DFT results

Crystal	Case	Method	Remark	Result
β-gallia	Sb at the Ga position (SbGa), charge 0, on the Ga site with 6 O at 1.94 to 2.07 Å	r2SCAN meta-GGA	such values missed their lab check, which had only other elements	initial-state Ga 2p BE shift vs. the perfect crystal (avg. of 2 atoms, 3.1 Å from defect center) 0.04 eV; initial-state Ga 2p BE shift vs. the perfect crystal (avg. of 2 atoms, 3.2 Å from defect center) 0.02 eV; initial-state Ga 2p BE shift vs. the perfect crystal (avg. of 2 atoms, 3.3 Å from defect center) 0.13 eV; initial-state ΔBE(Ga 2p) vs. defect-free crystal (single atom at r = 3.4 Å from defect center) -0.04 eV
hexagonal gallium(III) nitride	interstitial N paired with interstitial N (Nᵢ–Nᵢ), charge 0	r2SCAN meta-GGA	such values missed their lab check, which had only other elements	initial-state ΔBE(Ga 2p) vs. defect-free crystal (single atom at r = 2.1 Å from defect center) 0.19 eV; initial-state ΔBE(Ga 2p) vs. defect-free crystal (single atom at r = 2.2 Å from defect center) 0.26 eV; Ga 2p binding energy shift from the defect-free crystal in the initial-state approximation, for one atom 2.5 Å from the defect centre (lower value of 2 site types at this distance) -0.29 eV; initial-state chemical shift of the gallium 2p binding energy, referenced to the perfect lattice, for the atom with the higher value of 2 distinct kinds lying 2.5 Å from the centre of the defect 0.23 eV; Ga 2p binding energy shift from the defect-free crystal in the initial-state approximation, for one atom 2.9 Å from the defect centre (lower value of 2 site types at this distance) -0.04 eV; initial-state chemical shift of the gallium 2p binding energy, referenced to the perfect lattice, for the atom with the higher value of 2 distinct kinds lying 2.9 Å from the centre of the defect 0.07 eV